Computed values

DFT (PBEsol) gives Cs2Zn2BiP [P-6m2] a reflectance at 589 nm of 35.36 %, a refractive index at 589 nm of 3.458, a k (589 nm) of 1.235, a refractive index at 193 nm of 1.166 and a k (193 nm) of 1.572.
DFT (PBEsol) predicts that LuInSc2Tl4Se8 [C2/m, #12] (under 1 GPa) has a reflectance at 589 nm of 39.30 %, a refractive index at 589 nm of 4.256, a k (589 nm) of 0.648, a refractive index at 193 nm of 1.039 and a k (193 nm) of 2.051.
OFR2 predicts that CsHgZn3As3 [Pmm2, #25] has a reflectance at 589 nm of 44.49 %, a refractive index at 589 nm of 4.329, a k (589 nm) of 1.671, a refractive index at 193 nm of 0.913 and a k (193 nm) of 1.953.
DFT (PBEsol) predicts that CuHfN2 [I41/amd, #141] has a reflectance at 589 nm of 16.20 %, a refractive index at 589 nm of 1.522, a k (589 nm) of 0.951, a refractive index at 193 nm of 2.067 and a k (193 nm) of 1.471.